Calculated properties

Task: estimate the DFT-PBEsol result for CaAl4 (100) (I4/mmm) (10.7 Å film).
Answer: average DOS within approximately ±0.2 eV of the Fermi level 0.337 states/eV per atom

Q: What does SOGGA give for a neutral missing cesium atom (next to 3 Br and 3 Cl) in Cs3ClBr2 (P-3m1) (24-atom cell, from the pure elements) (remark: doubtful: it includes the strain energy of another functional's geometry)?
A: The formation enthalpy is 4.9 eV.

Q: What does DFT (LDA) give for Sc3CuAl2 (P4/mmm)?
A: The average DOS within approximately ±0.4 eV of the Fermi level is 0.729 states/eV per atom.

Task: estimate the r2SCAN+rVV10 result for the (110) surface of Sc3PdNi2 (P4/mmm) (9.0 Å film).
Answer: electron work function 3.6 eV

Q: What does PBE0 give for In6N4PAs (P3m1) (remark: doubtful)?
A: The calculated largest gap near EF is 0.206 eV and the calculated gap between the highest occupied and lowest unoccupied levels is 0.206 eV.

Task: estimate the WC result for the (001) surface of MgGaAs (C2) (22.5 Å film) (remark: doubtful: it includes the strain energy of another functional's geometry).
Answer: surface energy per unit area 0.4 J m-2

Task: estimate the DFT-r2SCAN result for a silicon-for-nickel substitution (site 2 of 2) in CaNi4O8 (R-3m) (1 in 8).
Answer: substitution energy E_sub -5.5 eV

Q: What does DFT-PBEsol give for a neutral palladium-on-vanadium antisite in MgV2Pd9 (P4/mmm) (48-atom cell, from the pure elements)?
A: The formation enthalpy is 0.8 eV.

Q: What does GW (G₀W₀@r2SCAN) give for ordered In0.5Al0.5P (I-42d)?
A: The calculated minimum direct band gap is 2.277 eV.
Experimentally, In0.5Al0.5P (alloy, F-43m) has a smallest direct gap of 2.61 eV (film, 6e+17 carriers per cm³, p-type cladding layer in laser structure, photoreflectance).

Q: What does DFT-PBEsol give for TiTaWAl (110) (P4mm) (6.9 Å film)?
A: The surface energy per unit area is 2.5 J m-2.

Q: What does TPSS give for a neutral Ca-on-Rh antisite in CaRh2B2 (Fddd) (30-atom cell)?
A: The average DOS within approximately ±0.4 eV of the Fermi level is 0.323 states/eV per atom.

Task: estimate the r2SCAN+SOC result for Au2Al (110) (Fm-3m) (8.5 Å film).
Answer: average DOS within approximately ±0.2 eV of the Fermi level 0.328 states/eV per atom

Task: estimate the r2SCAN+D3(BJ) result for Mg2TaN3 (C2/c).
Answer: calculated largest gap near EF 1.985 eV and calculated gap between the highest occupied and lowest unoccupied levels 1.985 eV

Task: estimate the DFT (LDA) result for a neutral manganese-on-tellurium antisite in CuMnTe2 (P-4m2) (32-atom cell, from the pure elements) (remark: doubtful: it includes the strain energy of another functional's geometry).
Answer: formation enthalpy 3.8 eV

Task: estimate the MACE-MPA-0 (machine-learned potential) result for a neutral missing magnesium atom in Mg2Pd5Au5 (C2/m) (36-atom cell, from the pure elements).
Answer: formation enthalpy 2.7 eV

Q: What does Stillinger-Weber (force field) give for HgZn3STe3 (Amm2)?
A: The Voigt–Reuss–Hill shear modulus is 21.09 GPa, the Hill Young's modulus EH is 56.44 GPa, the Poisson's ratio (Voigt–Reuss–Hill average) is 0.338, the speed of sound (longitudinal, polycrystalline) is 3.741 km s⁻¹, the shear sound speed (polycrystalline) is 1.852 km s⁻¹ and the elastic Debye temperature θD is 205.3 K.